Computed values

Compound	Space group	Case	Functional	Remark	Result
TaPtTe5	P21/m	neutral Ta-site vacancy (V_Ta), 28-atom supercell, referenced to the pure elements	LDA	doubtful: it includes the strain energy of another functional's geometry	E_f 3.06 eV
La2Ag2SiSn	P3m1	-	PBEsol	-	density of states N(E) averaged over approximately E_F ± 0.4 eV 0.299 states/eV per atom
RhAuCu14	Amm2	neutral Au-on-Cu antisite (site 1 of 7), 48-atom cell, from the pure elements	HSE06	doubtful: it includes the strain energy of another functional's geometry	E_f 0.05 eV
Ba2CaMgCd2P2As2	Cm	-	r2SCAN	-	direction-averaged hole mass m_h (harmonic mean) 0.326 m_e; G_Hill 30.35 GPa; Young's modulus (Voigt–Reuss–Hill average) 75.71 GPa; mixing energy relative to BaCaCdPAs and BaMgCdPAs in the Cmc21 structure -1.148 meV atom⁻¹; Poisson's ratio (Hill) 0.247; longitudinal sound velocity v_l (polycrystalline) 4.304 km s⁻¹
GdCu2In	Fm-3m	(110) surface, 7.0 Å film	PBEsol+SOC	-	density of states N(E) averaged over approximately E_F ± 0.2 eV 0.878 states/eV per atom; max. atomic spin moment m_s 6.775 μB; magnitude of the largest atomic orbital magnetic moment 0.149 μB
Ta4AlC3 MAX phase	-	Pb atom occupying an Al lattice site (Pb_Al), doped with 25% lead	PBEsol	-	density of states N(E) averaged over approximately E_F ± 0.4 eV 0.318 states/eV per atom
LaAu3Ge	P1	Al atom occupying a Ge lattice site (Al_Ge), 1 in every 7 substituted	PBEsol	-	density of states N(E) averaged over approximately E_F ± 0.4 eV 0.408 states/eV per atom
HfZrAu10Ag4	Cmmm	-	SevenNet-l3i5 (machine-learned potential)	-	G_Hill 18.31 GPa; Young's modulus (Voigt–Reuss–Hill average) 52.58 GPa; maximum zone-centre vibrational frequency of the computational cell 153.9 cm⁻¹; mixing energy relative to ZrAu5Ag2 and HfAu5Ag2 in the I4/mmm structure -0.115 meV atom⁻¹; Poisson's ratio (Hill) 0.435; longitudinal sound velocity v_l (polycrystalline) 3.261 km s⁻¹